Crystal & Space group & Case & Method & Energy of cleavage [J/m^2] \\
\hline
PdNb2Te6 & C2/m, No. 12 & 2D slab, 2 monolayers & r2SCAN+D3(BJ)-ATM & 0.35 \\
InAlCl6 & C2 & sheet, 4 layers & rVV10 & 0.24 \\
USb2O6 & C2/m & sheet, 2 layers & PET-MAD-S 1.6+D3(BJ) (machine-learned potential) & 0.55 \\
ThNAt & P4/nmm, No. 129 & 2D slab, 1 layer thick & rVV10 & 0.37 \\
NbCoTe2 & P3m1, No. 156 & 2D slab, 2 monolayers & PET-OMat-S+D3(BJ) (machine-learned potential) & 0.61 \\
In2TeSe & P-3m1, No. 164 & 2D slab, 2 monolayers & r2SCAN+D3(BJ) & 0.25 \\
La2SeF2Cl2 & R-3m, No. 166 & 2D slab, 1 layer thick & HSE06+D3 & 0.17 \\
SnSSe & P6_3mc, No. 186 & 2D slab, 3 monolayers & r2SCAN+D3(BJ) & 0.30 \\
germanium(II) iodide & R-3m, No. 166 & 2D slab, 3 monolayers & r2SCAN+rVV10 & 0.23 \\
antimony monophosphide & R3m, No. 160 & 2D slab, 2 monolayers & PET-OMat-S+D3(BJ) (machine-learned potential) & 0.92 \\
cadmium dichloride & R-3m, No. 166 & 2D slab, 5 monolayers & rev-vdW-DF2 & 0.20 \\
TaSn3SSe7 & Pm, No. 6 & 2D slab, 1 layer thick & r2SCAN+D3(BJ) & 0.31 \\
arsenic(III) selenide & P-3m1, No. 164 & 2D slab, 1 layer thick & r2SCAN+D3(BJ) & 0.34 \\
ytterbium oxide bromide & P4/nmm, No. 129 & 2D slab, 1 layer thick & sX-LDA & 0.11 \\
InSbTe3 & Pnma, No. 62 & 2D slab, 3 monolayers & rVV10 & 0.36 \\
MnSnSe4 & C2/m & sheet, 2 layers & rVV10 & 0.45 \\
Na2PtI6 & R-3, No. 148 & 2D slab, 2 monolayers & rev-vdW-DF2 & 0.22 \\
In2Ga6Se7S & Cm, No. 8 & 2D slab, 2 monolayers & r2SCAN+D3(BJ) & 0.28 \\
ZrSn2SSe5 & Cm, No. 8 & 2D slab, 2 monolayers & HSE06+D3 & 0.22 \\
V3Te2 & I4/mmm & sheet, 2 layers & r2SCAN+D3(BJ) & 0.66 \\
NpO2F2 & R-3m & sheet, 2 layers & r2SCAN+rVV10 & 0.20 \\
Mg2SeI2 & P-3m1, No. 164 & 2D slab, 2 monolayers & rVV10 & 0.29 \\
cobaltic chloride & C2/m, No. 12 & 2D slab, 3 monolayers & r2SCAN+rVV10 & 0.26 \\
InSbSe3 & P3m1, No. 156 & 2D slab, 3 monolayers & rVV10 & 0.41 \\
InGaSeTe & P3m1, No. 156 & 2D slab, 3 monolayers & r2SCAN+D3(BJ)-ATM & 0.23 \\
Ga4TeSeS2 & Pm & sheet, 2 layers & r2SCAN+D3(BJ) & 0.25 \\
In2SeS & Imm2, No. 44 & 2D slab, 2 monolayers & r2SCAN+D3(BJ) & 0.26 \\
HfSeTe & P2_1/m, No. 11 & 2D slab, 1 layer thick & r2SCAN+D3(BJ) & 0.31 \\
NbPo2H & R3m, No. 160 & 2D slab, 1 layer thick & HSE06+D3 & 0.35 \\
Hf2SSe3 & Pmn2_1, No. 31 & 2D slab, 1 layer thick & PET-OMAD-S+D3(BJ) (machine-learned potential) & 0.65 \\
Hf3Se4Te2 & C2/m, No. 12 & 2D slab, 1 layer thick & r2SCAN+D3(BJ) & 0.32 \\
Mo2SSeTe2 & Cm, No. 8 & 2D slab, 2 monolayers & r2SCAN+D3(BJ) & 0.47 \\